Calculated properties

Compound	System	Theory	Remark	Length of the new Ge-F bond in the product [Å]
Ge(100)-(2×1):H with one H on each dimer atom	etch step (*Ge)2GeF2 + F(g) → (*Ge)GeF3 + *Ge• (F• breaking the Ge-Ge back bond; once the site has reacted with 1 HF), surface unit cell of 1.28 nm²	r2SCAN+rVV10	its electronic state is in doubt	1.74